Simulation summary

hexagonal close-packed Ir | PBE+SOC | D(E) averaged from about 0.2 eV below to about 0.2 eV above E_F 1.208 states/eV per atom
NbMoN₂ in P-3m1, +3% uniaxial strain along [0001] | PW91 | D(E) averaged from about 0.2 eV below to about 0.2 eV above E_F 0.420 states/eV per atom